Simulation summary

We ran r2SCAN+rVV10 on the Mössbauer hyperfine parameters of 189Os in F6 N1 O2 Os1 (Cmmm) and found that its isomer shift against a source of ¹⁸⁹Ir (Os) is 0.20 mm/s.